When the negatively charged NV center with a side-site silicon atom in diamond strained by (+0.8%, +0.8%, 0%) with carbon-13 at 0.7% and silicon-29 at 10% abundance is calculated with PBE (216 sites) and PyCCE, the number of nuclear memories per center is 0.322, the inhomogeneous dephasing time T2* is 2.59 µs and the spin-echo decoherence time T2 is 1.41 ms.